DFT results

* isolated slab with 6 metal-atom layers built from bulk ferroelectric Pca21 Hf0.5Zr0.5O2 in the (001) orientation, polar axis: c, ordering: alternate Hf and Zr planes, adsorbates: none, face labels: by as-cut polarization: r2SCAN+rVV10 (remark: not checked against measurements; the film left that phase as it relaxed, and what it became depends on the search) excess normal force per unit width per face along the 5.04 Å cell edge (positive in tension) 0.10 N/m, excess in-plane normal force per unit width per face perpendicular to the 5.04 Å cell edge (positive in tension) 6.23 N/m, per-face excess shear stress magnitude along the 5.04 Å cell vector 4.83 N/m